Calculated properties

DFT (LDA) predicts that Cd2SeTe (Pmn21) has an elastic Debye temperature of 175.9 K. DFT-HSE06 predicts that RuPd3Pt2Si3 (Amm2) has an elastic Debye temperature of 307.9 K.